Q: What does GGA-PBEsol give for Sr₃PCl₃ (space group Pm3̄m) (using the Ca₃PCl₃ cell parameters) (remark: without LO-TO splitting)?
A: The highest-frequency Γ mode without LO–TO splitting is 290 1/cm.

Q: What does GGA-PBEsol give for ScLuO₃ (space group P3m1)?
A: The elastic stiffness c13 is 117.4 GPa, the elastic stiffness c33 is 202.6 GPa, the elastic stiffness c44 is 93.77 GPa, the Voigt-Reuss-Hill Poisson ratio ν_VRH is 0.392, the longitudinal sound speed in the polycrystalline material is 5.394 km/s and the transverse wave speed c_T in a polycrystalline solid is 2.269 km/s.

Task: estimate the r²SCAN result for NiAgIn₂ (space group C2/m).
Answer: formation enthalpy -0.08 eV/atom

Task: estimate the HSE06 result for ZrSnS₂Se₂ (space group Pm) (+1.2% isotropic strain within the (100) plane) (remark: doubtful: so small a gap may close between the k-points).
Answer: theoretical E_g 0.08 eV

Task: estimate the GGA-PBEsol result for HfTi3CN (space group Amm2) (-1% uniaxial strain along [100]).
Answer: cell parameter a 3.087 angstrom, b 6.994 angstrom, cell parameter along the c axis 7.305 angstrom, volumetric mass density 7.331 g/cm^3, average nearest-neighbor distance 2.102 angstrom and minimum distance from C to its nearest neighbors 2.086 angstrom

Q: What does GGA-PBE give for SrCaAl2O6 (space group P4/mmm) (-0.75% uniaxial strain along [001])?
A: The average strain perpendicular to the loading direction is 0.195 %.

Q: What does GGA-PBE give for Fe₂CoNi (space group P2/m) (-2.4% isotropic strain within the (100) plane)?
A: The longest Co–X distance (X = first-shell neighbor) is 2.483 angstrom and the out-of-plane strain normal to (100) is 1.463 %.

Task: estimate the GGA-PBE result for Pb2ZrTiO6 (space group Fm-3m).
Answer: cell parameter a 8.138 angstrom, volumetric mass density 8.003 g/cm^3 and average nearest-neighbor distance 2.169 angstrom

Q: What does r²SCAN give for Ca3Mn2InO8 (space group Pmm2)?
A: The largest local magnetic moment (spin contribution) is 3.310 μ_B.

Q: What does r2SCAN+rVV10 give for CsTaSe3 (space group P63mc)?
A: The theoretical smallest valence-to-conduction band gap at the same k-point is 0.282 eV.

Task: estimate the BLYP result for Ru₂Ge (space group P6₃/mmc) (under 4.5 GPa).
Answer: mean density of states in a window of roughly ±0.2 eV centred on E_F 1.385 states/eV per atom, spin polarization near the Fermi level -33.41 % and largest local magnetic moment (spin contribution) 0.566 μ_B

Q: What does r²SCAN give for L12 Ni3Pd (space group Pm-3m) (spins ferromagnetic) (remark: doubtful)?
A: The mean carrier speed at the Fermi energy is 2.666 10⁵ m/s.

Q: What does GGA-PBEsol give for SnSi₃C₂Ge₂ (space group Pmm2) (-1.2% isotropic strain within the (100) plane)?
A: The cell parameter a is 3.811 angstrom, the b is 6.376 angstrom, the cell parameter along the c axis is 5.282 angstrom, the volumetric mass density is 4.816 g/cm^3, the average nearest-neighbor distance is 2.068 angstrom and the minimum distance from C to its nearest neighbors is 1.888 angstrom.

Task: estimate the GGA-PBE result for MnFePt (space group I4mm).
Answer: mean density of states in a window of roughly ±0.4 eV centred on E_F 1.060 states/eV per atom and largest local magnetic moment (spin contribution) 3.055 μ_B

Task: estimate the TPSS result for Mn2FeCo (space group P4/mmm) (remark: doubtful: it includes the strain energy of another functional's geometry).
Answer: formation enthalpy 0.01 eV/atom

Q: What does HSE06@PBE give for a 2D sheet of PtPdSe₂S₂ (uniaxial strain of +1.5% parallel to the shortest primitive vector, no Poisson relaxation)?
A: The theoretical E_g is 2.05 eV.